Mg2CdHgSSe3 (Amm2) by LDA+SOC (remark: doubtful: it includes the strain energy of another functional's geometry) => enthalpy of mixing ΔH_mix from the Amm2 end members Cd3HgSSe3 and Mg3HgSSe3 -2.592 meV per atom